First-principles data

* tetragonal TaO2(110) on an orthorhombic InGaN2(110) [wurtzite (10-10)] substrate: r²SCAN+rVV10 (remark: this method failed a lab check: work of separation) work of separation 2.23 J/m²
* Au(001) on Si-ended V3Si(111) (A15 structure): r²SCAN+rVV10 work of separation 3.32 J/m², work of adhesion (at most twice the metal's surface energy) 2.79 J/m², contact angle 0 degrees, spacing 1.40 Å
* Os(0001)/LaScO3(001): r²SCAN+rVV10 (remark: this method failed a lab check: a work of adhesion's change between two substrates) work of separation 1.78 J/m², work of adhesion (at most twice the metal's surface energy) 1.78 J/m², contact angle 121 degrees
* P4/mbm Mo3B2(201) on I-42d AgAlS2(101): r²SCAN+rVV10 (remark: this method failed a lab check: work of separation) work of separation 1.77 J/m²
* tetragonal Sn(100) on a B1 LaBi(100) substrate: r²SCAN+rVV10 work of separation 0.91 J/m², shortest distance across 3.10 Å, contact potential 0.32 eV
* I4/mcm CuAl2(211) on R-3m KBiS2(10-14): r²SCAN+rVV10 (remark: this method failed a lab check: work of separation) work of separation 0.88 J/m²
* Ni(001) on YF3(010) (β-YF3 structure): r²SCAN+rVV10 (remark: this method failed a lab check: a work of adhesion's change between two substrates) work of separation 0.62 J/m², work of adhesion (at most twice the metal's surface energy) 0.62 J/m², contact angle 142 degrees
* Cr(110)/V2C(111): r²SCAN+rVV10 work of separation 3.39 J/m², work of adhesion (at most twice the metal's surface energy) 3.39 J/m², contact angle 85 degrees, spacing 1.02 Å
* trigonal HfS2(0001) on a tetragonal SnO2(100) substrate: r²SCAN+rVV10 work of separation 0.29 J/m², shortest distance across 3.06 Å, interface dipole -0.40 eV
* hexagonal NbSi2(0001) on a trigonal Ta2C(0001) substrate: r²SCAN+rVV10 work of separation 5.08 J/m², shortest distance across 2.54 Å, contact potential -1.04 eV
* P212121 GeF2(100) on P21/c Ba2TiO4(10-1): r²SCAN+rVV10 work of separation 0.98 J/m², shortest distance across 1.80 Å, interface dipole 0.79 eV
* CuPd(110)/ReB2(11−20): r²SCAN+rVV10 work of separation 4.48 J/m², work of adhesion (at most twice the metal's surface energy) 3.90 J/m², contact angle 0 degrees, spacing 1.82 Å
* Pm-3m LuMg(100) on P63/mmc Nb2GaC(0001): r²SCAN+rVV10 work of separation 3.21 J/m², shortest distance across 2.82 Å, contact potential -1.13 eV
* Pm-3m SmRh(100) on P41212 Ti5Si4(001): r²SCAN+rVV10 work of separation 4.88 J/m², shortest distance across 2.29 Å, contact potential 0.05 eV
* tetragonal CaO2(001) on a monoclinic PbTi3O7(001) substrate: r²SCAN+rVV10 work of separation 0.91 J/m², shortest distance across 1.93 Å, interface dipole -0.88 eV
* tetragonal AgAlS2(101) on a cubic CrN(100) substrate: r²SCAN+rVV10 work of separation 1.38 J/m², shortest distance across 1.89 Å, interface dipole 1.42 eV